Simulation summary

| Crystal | System | Functional | Remark | Result |
|---|---|---|---|---|
| amorphous InGaZnO4 | O atom (neighbours Ga at 2.00 Å (which has 4 O), Zn at 2.08 Å (4 O), In at 2.09 Å (4 O), Zn at 2.14 Å (4 O); 3.72 Å from the defect) at interstitial H (charge -1; as H on metal; nearest metals Zn at 1.6 Å, Ga at 1.9 Å, Zn at 2.7 Å, Zn at 3.0 Å and Zn at 3.6 Å) | r2SCAN ΔSCF | not checked against measurements; a learned potential made the glass; usually not the lowest form at this charge; without the cell's charged background, about 0.2 eV higher per unit of positive charge | O 1s BE shift vs. mean O BE of the defect-free film 0.38 eV |
| 2-atom Rh cluster on TiN(111), with a full layer of O in the places of the next N, and H on one O in three | lowest form found, unreacted with the surface | RPBE | the same calculation in r2SCAN+rVV10 missed its lab check; rests on an intact structure that is metastable against reacting with the surface; an idealized termination | energy released per atom when isolated adatoms aggregate into the cluster (positive if exothermic) 0.61 eV; adatom detachment energy (one atom, final state an isolated adatom) 1.21 eV; E/atom above the bulk metal 3.27 eV; energy released per atom on forming the adsorbed cluster from free gas-phase atoms (positive if exothermic) 1.71 eV |